the gas-phase protolysis Ti(N(CH3)2)3Cp + HI → Ti(N(CH3)2)3I + CpH was studied in transition-state theory with Eckart tunneling on PW6B95-D3(BJ)//ωB97X-D3(BJ) (remark: the same calculation in ωB97M-V missed its lab check on rates; a far lower saddle may exist), where its log10 of the high-pressure-limit rate constant (cm³ molecule⁻¹ s⁻¹) at 100 °C equals -27.4, its log10 of the high-pressure-limit rate constant (cm³ molecule⁻¹ s⁻¹) at 200 °C equals -24.6, its log10 of the high-pressure-limit rate constant (cm³ molecule⁻¹ s⁻¹) at 300 °C equals -22.7 and its log10 of the high-pressure-limit rate constant (cm³ molecule⁻¹ s⁻¹) at 400 °C equals -21.4. Within transition-state theory with Eckart tunneling on PBE0-D3(BJ)//ωB97X-D3(BJ) (ωB97X-V for some structures), the gas-phase silylation reaction NiCl<sub>2</sub> + SiHCl<sub>3</sub> → Ni(SiCl<sub>3</sub>)Cl + HCl (remark: not checked against measurements; needs a change of spin, so may be far slower; another path, which needs no crossing of spins, may set the rate) is found to have a log10 of the high-pressure rate constant k<sub>∞</sub> (cm³ molecule⁻¹ s⁻¹) on the singlet potential energy surface at T = 100 °C of -25.3, a log10 of the high-pressure rate constant k<sub>∞</sub> (cm³ molecule⁻¹ s⁻¹) on the singlet potential energy surface at T = 200 °C of -22.8, a log10 of the high-pressure rate constant k<sub>∞</sub> (cm³ molecule⁻¹ s⁻¹) on the singlet potential energy surface at T = 300 °C of -21.1 and a log10 of the high-pressure rate constant k<sub>∞</sub> (cm³ molecule⁻¹ s⁻¹) on the singlet potential energy surface at T = 400 °C of -19.9. Within transition-state theory with Eckart tunneling on r²SCAN-D4//ωB97X-D3(BJ), the gas-phase ligand exchange PtCl2(CO)2 + Ga(CH3)3 → Pt(CH3)Cl(CO)2 + Ga(CH3)2Cl (remark: not checked against measurements) is found to have a log10 of the high-pressure-limit rate constant (cm³ molecule⁻¹ s⁻¹) at 100 °C of -19.6, a log10 of the high-pressure-limit rate constant (cm³ molecule⁻¹ s⁻¹) at 200 °C of -18.7, a log10 of the high-pressure-limit rate constant (cm³ molecule⁻¹ s⁻¹) at 300 °C of -18.0 and a log10 of the high-pressure-limit rate constant (cm³ molecule⁻¹ s⁻¹) at 400 °C of -17.6. Within transition-state theory with Eckart tunneling on ωB97M-V//ωB97X-D3(BJ) (ωB97X-V for some structures), the gas-phase addition WOF4 + Si2H6 → W(SiH3O)(SiH3)F4 (remark: not checked against measurements; may be far slower at low pressure) is found to have a log10 of the high-pressure-limit rate constant (cm³ molecule⁻¹ s⁻¹) at 100 °C of -37.0, a log10 of the high-pressure-limit rate constant (cm³ molecule⁻¹ s⁻¹) at 200 °C of -32.2, a log10 of the high-pressure-limit rate constant (cm³ molecule⁻¹ s⁻¹) at 300 °C of -29.0 and a log10 of the high-pressure-limit rate constant (cm³ molecule⁻¹ s⁻¹) at 400 °C of -26.8.